DFT results

- thermal ALD of Ru on Ru(0001) from Ru(PhEt)(chd), then chd, doses: 10 Pa for 2 s then 100 Pa for 10 s, with 5 s purges, PhEt: ethylbenzene, chd: 1,3-cyclohexadiene: a mean-field microkinetic model on optB88-vdW//rev-vdW-DF2 (worse than guessing on published processes) (remark: this model missed its lab check; the model has no sink for the precursor's carbon, so any that stays limits growth; no growth of Ru, with solid C favoured; that may be false, as this functional puts deposition too far uphill) net Ru growth per cycle (400 °C) 0.096 atoms/nm²